Simulation summary

## monoclinic neodymium tantalum silicide (Nd2Ta3Si4) [P21/c, no. 14]
r²SCAN results
E_f: -0.7 eV/atom

## TaB [Cmcm]
r2SCAN, quasi-harmonic to first order results
mean linear thermal expansion coefficient at 300 K from r2SCAN: 4.88 ×10⁻⁶ K⁻¹
mean linear CTE (300–1000 K, r2SCAN): 6.0 ×10⁻⁶ K⁻¹
thermodynamic Gruneisen parameter γth at T = 300 K from the r2SCAN meta-GGA: 1.56
constant-volume thermal pressure coefficient at 300 K from the r2SCAN functional: 4.30 MPa/K

## orthorhombic Te2SO7 [Pmn21, no. 31]
r2SCAN, static, by perturbation theory results
max. static d_eff (all polarizations parallel): 4.86 pm/V
static Kurtz–Perry effective NLO coefficient dKP: 2.909 pm/V

## orthorhombic MnSeO3 (manganese selenite) [Pnma, no. 62]
r2SCAN+U results
MFP above which phonons contribute half of κL at 300 K from the Boltzmann transport equation with r²SCAN+U: 11.6 nm
four-phonon contribution to the total scattering rate of heat-carrying phonons at 300 K (BTE, r2SCAN+U): 5.5 %

## monoclinic intermetallic Fe13Co2 [C2/m, no. 12]
Meep, on r2SCAN results
wire-grid PER at 365 nm: 36.1 dB
wire-grid transmission for the passed polarisation at 365 nm: 65 %

## triclinic yttrium gallium oxide (Y4Ga4O11) [P1, no. 1]
r2SCAN+rVV10 results
rigidity modulus: 76 GPa
E-modulus: 193 GPa

## ZrSiTe [P4/nmm]
r2SCAN+rVV10 results
net spin moment: 0.0 Bohr magnetons per atom

## tetragonal intermetallic U2Co2In [P4/mbm, no. 127]
LDA results
E_f: -0.1 eV/atom

## monoclinic Fe7Si4O16 [P21/c, no. 14]
PBEsol+DMFT at 600 K with no U on the anions, paramagnetic, at long wavelengths results
remark: with a gap that is probably too wide
long-wavelength index of refraction from dynamical mean-field theory: 1.797

## hexagonal zirconium cobalt arsenide (Zr6CoAs2) [P-62m, no. 189], (11-21)-oriented surface, non-spin-polarized
r²SCAN results
surface energy per unit area: 1.7 J/m²

## tetragonal lead praseodymium selenide (PbPr2Se4) [I-42d, no. 122]
HSE06 results
remark: 4f levels left out
calculated electronic band gap: 2.3 eV

## rhombohedral intermetallic Sr3Ag2 [R-3, no. 148]
G0W0@r2SCAN results
G0W0 quasiparticle lifetime of electrons 2 eV above the Fermi level: 3.1 fs
inelastic mean free path of electrons at 2 eV from one-shot GW: 0.6 nm
inelastic mean free path of electrons at 5 eV from one-shot GW: 0.219 nm
quasihole lifetime at 2 eV from one-shot GW: 3.2 fs
G0W0 hole inelastic mean free path at 2 eV: 0.9 nm